Calculated properties

compound, space group, case, measured, functional, remark, result
AlGeP, P3m1, H interstitial (Hᵢ), -, DFT-HSE06, -, transition level above valence band (+1/-1) 0.57 eV; transition level below conduction band (+1/-1) 0.72 eV
YAuOTe, P4/nmm, Au-197 Moessbauer spectrometry, -, DFT-r2SCAN, -, quadrupole splitting (Au) 0.41 mm/s; field gradient Vzz (Au) 3.90 ×10²¹ V/m²; field gradient's asymmetry (Au) 0.00
1L-PbBi₂Te₄/1L-ZrSeS, -, -, -, HSE06 with a spin-orbit shift, -, calculated lower sheet's gap 1.376 eV; calculated upper sheet's gap 0.449 eV
cristobalite SiO₂, P4₁2₁2, T/K = 300, "thermal conductivity 6 W/(m K) (α-cristobalite, 298 K, approximate value)", DFT-r2SCAN, -, lattice thermal conductivity (a) 7.9 W/(m K); lattice thermal conductivity (b) 7.9 W/(m K); lattice thermal conductivity (c) 8.2 W/(m K)
C11b MoSi₂, -, Si 2p3/2 level, -, DFT-HSE06, -, binding energy from the Fermi level 99.58 eV
"amorphous lanthanum-silicon-oxygen (18.2 at.% La, 18.2 at.% Si and 63.6 at.% O)", -, "Cu interstitial (Cuᵢ), site-averaged", -, DFT-r2SCAN, the same calculation in HSE06 failed its lab check; a learned potential made the glass, transition level above valence band (+3/+2) 0.12 eV; transition level above valence band (+2/+1) 1.15 eV; transition level above valence band (+1/0) 4.07 eV; transition level above valence band (0/-1) 3.19 eV; transition level above valence band (+3/+1) 0.64 eV; transition level above valence band (+1/-1) 3.63 eV
GdMg₂MnH₈, P-3m1, -, -, r²SCAN + spin-orbit coupling, -, "orbital moments (spins along c, Gd) 0.010 μB; orbital moments (spins along c, Mn) 0.001 μB; orbital moments (spins along a, Gd) 0.025 μB; orbital moments (spins along a, Mn) -0.002 μB"
Ca2CrMoO6, P21/c, -, -, r²SCAN+U, -, distance to the next valence band of its spin 0.69 eV